First-principles data

* Ti-Ta-Ni-Ga compound TiTaNiGa5 (space group P4/mmm), in the unit cell of TiTaNiAl5: r²SCAN elastic constant C13 77.26 GPa, elastic constant C33 231.7 GPa, elastic constant C44 70.91 GPa, largest spin moment on one atom 0.672 μB, Poisson's ratio (Hill average) 0.262, longitudinal speed of sound in a polycrystal 5.100 km/s